DFT-r2SCAN gives cubic RuMgEuH6 (space group F-43m) an electron density of states mass of 0.91 m_e, an effective density of conduction states at 300 K of 2.2e+19 per cm³, a distance to the next conduction band of its spin of 1.89 eV, a distance to the conduction bottom of the other spin of 0.09 eV, a distance to the next valence band of its spin of 0.00 eV and a distance to the valence top of the other spin of 2.76 eV.
DFT-r2SCAN gives orthorhombic Nb4Ta11B20 (space group Immm) a theoretical band gap of 0.00 eV.
DFT-r2SCAN predicts that orthorhombic Zn3YAs3 (space group Ama2) has a hole mass (along b) of 0.18 m_e, a hole mass (along c) of 0.49 m_e and a hole mass (along a) of 1.0 m_e.
r2SCAN+rVV10 gives Ba3PBr2 (space group Fddd) a resistivity times mean free path along worst axis of 39.1 ×10⁻¹⁶ Ω m².
DFT-r2SCAN gives MgGa2TeO6 (space group C2/c) a hole mass (at 24° from [101]) of 2.8 m_e, a hole mass (along b) of 5.1 m_e and a hole mass (at 11° from [10−1]) of 6.7 m_e.
DFT-r2SCAN gives β′-RuTa a mean Bader basin volume (Ta) of 13.5 Å³ and a mean Bader basin volume (Ru) of 18.0 Å³.
DFT-r2SCAN predicts that tetragonal Mg4Y5Ca (space group P4/mmm) has a plasma frequency of 2.00 eV, a rms Fermi velocity of 2.35 ×10⁵ m/s, a resistivity times mean free path of 33.2 ×10⁻¹⁶ Ω m², a lowest plasma frequency of 1.48 eV, a highest plasma frequency of 2.21 eV and a resistivity times mean free path along best axis of 27.7 ×10⁻¹⁶ Ω m².
DFT-r2SCAN predicts that Sc4Ni2InGe4 (space group C2/m) has an energy of formation of -0.80 eV/atom.